crystal & space group & theory & remark & excess enthalpy over a mechanical mixture of Fm-3m LiCl and Fm-3m LiI [meV atom⁻¹] \\
\hline
ordered LiI0.25Cl0.75 & Pm-3m, No. 221 & DFT-PBE & doubtful: the cell and its end members may not have kept one structure & 65.41 \\